Simulation summary

Within r2SCAN+rVV10, the etch step H2O2(g) → OH (on the site's neighbour Si) + OH (on the site's own Si), with the surface's Si-Si parted (the first reaction of H2O2 near the Si-O back bond of (*O)2(*SiH)SiH; O inserted in two of its back bonds) on hydrogen-passivated Si(100)-2×1 surface with one hydrogen atom on each dimer atom (simulation cell of 1.18 nm²) is found to have a change in zero-point energy from the adsorbed reactant to the transition state of -0.05 eV, a ΔE_ZPE of the transition state vs. separated reactants of 0.00 eV, a ZPE(adsorbed reactant state) − ZPE(separated reactants) of 0.05 eV and a ΔZPE of reaction, from isolated reactants to product of 0.07 eV.